Computed values

Compound & Case & Theory & Remark & ⁶⁷Zn quadrupolar coupling constant C_Q [MHz] \\
\hline
low-density amorphous InGaZnO4 (5.24 g/cm³) & Zn atom (bonded to 4 O; 3.61 Å from the defect) at an O vacancy holding one H (charge -1; as H on metal; the missing O was bonded to 2 Ga and 1 Zn; nearest metals Ga at 2.0 Å, Ga at 2.2 Å, In at 2.6 Å, Zn at 2.6 Å and Ga at 3.3 Å) & HSE06 on r²SCAN geometries & such values missed their lab check; a learned potential made the glass; it may ionize in a larger cell; metals trap two of the electrons, and in HSE06 such forms are almost never as stable as charge +1 & 23.2 \\